Crystal & Space group & Case & Functional & Remark & Result \\
\hline
Ru3OsP2O10 & C2/m, monoclinic & - & r²SCAN & - & cell volume per atom 12 Å³/atom \\
Y2Pt2In3 & C2/m & (001) surface, 20.3 Å film & GGA-PBEsol & - & electronic DOS in a window of about ±0.2 eV centered on the Fermi energy 0.622 states/eV per atom \\
ordered Cs0.5Rb0.5BrF & Cmcm, orthorhombic & - & GGA-PBEsol & - & electron effective mass 1.13 mₑ \\
ordered In0.2Al0.8P0.4As0.6 & I-4m2, tetragonal & Ti atom occupying an In lattice site, 1 out of 5 & MS0 & - & calculated widest band gap in the vicinity of the Fermi level 1.133 eV; calculated gap between the highest occupied and lowest unoccupied levels 1.133 eV \\
(110) Ti3TaIn2 surface & P4/mmm, tetragonal & film thickness 9.3 Å & OFR2 & - & electronic DOS in a window of about ±0.2 eV centered on the Fermi energy 1.406 states/eV per atom \\
ordered In1.5Ga0.5S3 & P1, triclinic & - & r²SCAN & doubtful: the cell and its end members may not have kept one structure & ΔH_mix relative to Ga2S3 (Cc) and In2S3 (Cc) 13.1 meV atom⁻¹ \\
MnRh2Ga & P4/mmm, tetragonal & Al atom occupying a Ga lattice site, 1 out of 8 & r2SCAN+rVV10 & doubtful: it includes the strain energy of another functional's geometry & substitution energy -0.7 eV \\
Ba7In3O2 & P2/m, monoclinic & La atom occupying a Ba lattice site (site 3 of 4), 1 out of 14 & r²SCAN & - & substitution energy -0.3 eV \\